{"compound": "TiGeSi", "space_group": "Cmcm", "method": "r²SCAN", "remark": "without LO-TO splitting", "highest-frequency Γ mode without LO–TO splitting [cm-1]": 340}